Compound & Space group & System & Theory & Remark & Result \\
\hline
α-cristobalite SiO2(101) surface with 4.9 single silanol groups per nm² & - & loss peak (mostly the O-H stretch of weakly hydrogen-bonded OH bonded to Si; the higher in wavenumber of 2 such) in the infrared difference spectrum (after less before, reacting groups only, field normal to the surface, 20 cm-1 line width) of the step O-H* + SiH3(NiPr2) → O-SiH3* + HNiPr2, 1.6 nm² cell & r2SCAN+rVV10 & such values missed their lab check in r2SCAN+rVV10; the product may have lower forms & harmonic frequency ω 3773 cm^-1 \\
amorphous InGaZnO4 with 6.9 OH/nm² & - & band of the torsion of CH3 bonded to C (mixed with the skeletal bend at N bonded to two C and Si; one mode per cell) at the reacting site before the step O-H* + O-SiH2(NEt2)* → (O)2SiH2* + HNEt2 (earlier: SiH2(NEt2)2 binds at O-H and loses NEt2 as HNEt2), 1.2 nm² cell & rev-vdW-DF2 & such values missed their lab check in r2SCAN+rVV10; one small patch, and a learned potential made the glass & harmonic frequency ω 324 cm^-1 \\
bare (0001)-oriented Ru & - & band of the symmetric C-H stretch of CH3 bonded to Ga (2 modes per cell) at the reacting site after the step GaMe3 → GaMe2* + Me*, 1.0 nm² cell & r2SCAN+rVV10 & such values missed their lab check in r2SCAN+rVV10; the product may have lower forms & intensity-weighted harmonic frequency ΣI_iω_i/ΣI_i 2996 cm^-1; 0→1 transition wavenumber (Morse oscillator estimate) 2867 cm^-1; harmonic wavenumber with deuterium substituted for hydrogen 2146 cm^-1 \\
GaN (gallium(III) nitride) & - & P_N-Ga_i pair, charge +3, Cs symmetry, local vibrational mode: the highest of 3, mainly a stretch of Ga-P, in a phonon gap & HSE06 at r2SCAN's lattice & its lab check passed, but had no case like this & harmonic frequency ω 451 cm^-1 \\
hydroxyl-covered (0001) face of alpha-Al2O3 with 15.3 bridged OH groups/nm² & - & band of the bend of OH bonded to two Al (mixed with the bend of OH bonded to two Al and Hf; the 2nd highest in wavenumber of 3 such; 5 modes per cell) at the reacting site before the step O-H* + (O)2HfCl2* → (O)3HfCl* + HCl (earlier: HfCl4 binds at O-H and loses Cl as HCl, then the grafted group loses Cl as HCl to another O-H), 1.4 nm² cell & r2SCAN+rVV10 & such values missed their lab check in r2SCAN+rVV10 & intensity-weighted harmonic frequency ΣI_iω_i/ΣI_i 909 cm^-1; harmonic wavenumber with deuterium substituted for hydrogen 692 cm^-1 \\
AlN (aluminum nitride) & - & Si_Al-Si_Al pair, charge 0, C1 but nearly Cs symmetry, local vibrational mode: the 2nd highest of 2, mostly of atoms other than the defect's Si and Si, in a phonon gap & r2SCAN & its lab check passed, but had no case like this & harmonic frequency ω 606 cm^-1; mode wavenumber in the harmonic approximation when both Si atoms in the defect are ³⁰Si rather than ²⁸Si 605 cm^-1 \\
diamond-cubic Ge & Fd-3m & B on Ge's site next to interstitial O, at the measured lattice, charge -1, C1 but nearly Cs symmetry, local vibrational mode: the 3rd highest of 5, mainly a stretch of Ge-B & RPBE & - & harmonic wavenumber for a supercell of 64 lattice sites with single-k-point sampling 559 cm^-1 \\
bare (0001)-oriented Co & - & band of the antisymmetric Co-O stretch of O bonded to three Co (2 modes per cell) at the reacting site after the step MoO2Cl2 → MoOCl2* + O*, 0.8 nm² cell & r2SCAN+rVV10 & such values missed their lab check in r2SCAN+rVV10; the product may have lower forms & intensity-weighted harmonic frequency ΣI_iω_i/ΣI_i 439 cm^-1 \\
4H-silicon carbide & - & Si_C-Ti_Si pair, 4H polytype, charge +3, Cs symmetry, local vibrational mode: the 2nd highest of 6, mostly of atoms other than the defect's Si, in a phonon gap & HSE06 at r2SCAN's lattice & its lab check passed, but had no case like this; the ground state's spin is unsure & harmonic frequency ω 717 cm^-1 \\
GaAs (gallium(III) arsenide) & - & Zn_Ga-Li_i pair, charge 0, C2v symmetry, local vibrational mode: the highest of 3 & r2SCAN & - & harmonic frequency ω 402 cm^-1; harmonic wavenumber for a supercell of 64 lattice sites with single-k-point sampling 404 cm^-1; vibrational frequency in the harmonic approximation with lithium-6 rather than lithium-7 in the defect centre 430 cm^-1 \\
bixbyite yttrium(III) oxide & - & H_i-O_i pair, charge +1, C1 symmetry, local vibrational mode: the highest of 4, mainly a stretch of O-H & HSE06 at r2SCAN's lattice & the structure may be metastable in r2SCAN; rough, as the stretch pulls hard on its neighbours & harmonic frequency ω 3413 cm^-1 \\
2H-molybdenum(IV) sulfide & P63/mmc & F_S-N_S pair, 2H polytype, at the measured lattice, charge 0, C3v symmetry, local vibrational mode: the 3rd highest of 3, mostly of atoms other than the defect's N and F, in a phonon gap & HSE06 & its lab check passed, but had no case like this & harmonic frequency ω 260 cm^-1 \\
cuprite dicopper oxide & - & N_O-Va_O pair, charge -1, Cs but nearly C3v symmetry, local vibrational mode: the highest of 3 & HSE06 at r2SCAN's lattice & its lab check passed, but had no case like this; the structure may be metastable in r2SCAN & harmonic frequency ω 710 cm^-1 \\
bare (110)-oriented Mo & - & band of the symmetric W-F stretch of F bonded to Mo and W (one mode per cell) at the reacting site before the step WF4* → WF3* + F* (earlier: WF6 dissociates at its bond to F, then the fragment gives F to the face), 1.1 nm² cell & PBEsol & such values missed their lab check in r2SCAN+rVV10 & harmonic frequency ω 515 cm^-1 \\
β-Si3N4(0001) with 6.0 OH and 6.0 NH per nm² & - & band of the O-H stretch of hydrogen-bonded OH bonded to Si (3 modes per cell) at the reacting site before the step O-H* + HfCl4 → O-HfCl3* + HCl, 1.5 nm² cell & rev-vdW-DF2 & such values missed their lab check in r2SCAN+rVV10 & intensity-weighted harmonic frequency ΣI_iω_i/ΣI_i 3443 cm^-1 \\
clean Si(001)-2×1 & - & band of the wag of GeH2 bonded to two Ge (one mode per cell) at the reacting site after the step Ge2H6(g) → Ge2H5* + H* (at the two atoms of one dimer (bare Si and bare Ge)), 2.4 nm² cell & PBEsol & the product may have lower forms & harmonic frequency ω 545 cm^-1 \\
ordered Hf0.5Zr0.5O2 & Pc & Si_Hf-Si_Hf pair, polar orthorhombic phase, Hf and Zr in alternate (001) planes, charge 0, C1 symmetry, local vibrational mode: the highest of 3 found about its light atoms, mostly of atoms other than the defect's Si and Si & RPBE at r2SCAN's lattice & its lab check passed, but had no case like this; may lie within the host's longitudinal optical band & harmonic wavenumber for a supercell of 96 lattice sites with single-k-point sampling 821 cm^-1 \\
rhombohedral lanthanum aluminum oxide & R-3c & Si_Al-Va_Al pair, charge -2, C1 symmetry, local vibrational mode: the only one & HSE06 at r2SCAN's lattice & its lab check passed, but had no case like this; may lie within the host's longitudinal optical band & harmonic frequency ω 799 cm^-1 \\
monoclinic zirconium oxide & - & Si_Zr-Ta_Zr pair, charge +1, C1 symmetry, local vibrational mode: the 2nd highest of 2, mainly a stretch of O-Si & r2SCAN & its lab check passed, but had no case like this & harmonic frequency ω 870 cm^-1; wavenumber ν̃ in the harmonic approximation (Si-30 replacing Si-28 on the defect's Si site) 862 cm^-1; ω_harm (¹⁶O→¹⁸O, one O at 1.65 Å from defect Si) 841 cm^-1 \\
Ir(111) + 1/4 ML O (fcc hollows, 2×2) & - & band of the bend of CH bonded to two C and Ru (mixed with the C-C stretch of CH bonded to two C and Ru; the 4th highest in wavenumber of 7 such; one mode per cell) at the reacting site after the step RuCp2 → C10H9Ru* + H* (RuCp2 dissociates at a C-H bond of a ring), 1.0 nm² cell & PBEsol & such values missed their lab check in r2SCAN+rVV10; the product may have lower forms & harmonic frequency ω 1161 cm^-1 \\
o-hafnium dioxide & Pca21 & H_i-H_i pair, charge -2, C1 symmetry, local vibrational mode: the 3rd highest of 6 & HSE06 at r2SCAN's lattice & - & harmonic wavenumber for a supercell of 96 lattice sites with single-k-point sampling 1403 cm^-1 \\
bare (111)-oriented Rh & - & band of the C-H stretch of CH3 bonded to two Rh (the higher in wavenumber of 2 such; one mode per cell) at the reacting site before the step Me* + H* → CH4 (earlier: CH4 dissociates at a bond to H), 1.0 nm² cell & r2SCAN+rVV10 & such values missed their lab check in r2SCAN+rVV10 & harmonic frequency ω 2996 cm^-1; 0→1 transition wavenumber (Morse oscillator estimate) 2861 cm^-1; harmonic wavenumber with deuterium substituted for hydrogen 2170 cm^-1 \\